First-principles data

Task: estimate the transition-state theory on HSE06-D3(BJ)//r²SCAN+rVV10 with a ωB97M-V cluster correction result for the reaction O-Sn(OMe)3* + NH3 → O-Sn(NH2)(OMe)2* + MeOH (co-reactant's ligand exchange; following O-H* + Sn(OMe)4 → O-Sn(OMe)3* + MeOH; the grafted Sn is bonded to one O and one OH of the surface) on hydroxylated α-cristobalite SiO2(101) (single silanols, 4.9 OH/nm²) (calculated in a cell of 1.63 square nanometers) (remark: r2SCAN+rVV10 missed its lab check on barriers; the products lie above the transition state).
Answer: log10 of the rate of crossing the barrier in s⁻¹ (from the gas at 1 Torr, per free site, 300 °C) 4.7, log10 of the rate of crossing the barrier in s⁻¹ (from the gas at 1 Torr, per free site, 400 °C) 4.3, log10 of the rate constant of crossing the barrier in s⁻¹ (from the adsorbed state, 100 °C) 4.1, log10 of the rate constant of crossing the barrier in s⁻¹ (from the adsorbed state, 200 °C) 6.0, log10 of the rate constant of crossing the barrier in s⁻¹ (from the adsorbed state, 300 °C) 7.2 and log10 of the rate constant of crossing the barrier in s⁻¹ (from the adsorbed state, 400 °C) 8.1

Task: estimate the transition-state theory on r²SCAN+rVV10 result for the reaction SiCl4(g) → SiCl3* + Cl* (dissociative adsorption; the two halves go to neighbouring atoms of two dimers in one row) at whichever two nearby dimer atoms give the lowest path (bare Ge and bare Ge) on unpassivated, adsorbate-free Ge(001) surface, 2×1 (cell cross-section 2.56 nm² parallel to the surface) (remark: this method missed its lab check on barriers; a lower path may exist).
Answer: log10 of the rate of crossing the barrier in s⁻¹ (from the gas at 1 Torr, per free site, 300 °C) 1.1, log10 of the rate of crossing the barrier in s⁻¹ (from the gas at 1 Torr, per free site, 400 °C) 1.2, log10 of the rate of crossing the barrier in s⁻¹ (from the gas at 1 Torr, per free site, 500 °C) 1.3, log10 of the rate constant of crossing the barrier in s⁻¹ (from the adsorbed state, 300 °C) 8.5, log10 of the rate constant of crossing the barrier in s⁻¹ (from the adsorbed state, 400 °C) 9.0 and log10 of the rate constant of crossing the barrier in s⁻¹ (from the adsorbed state, 500 °C) 9.4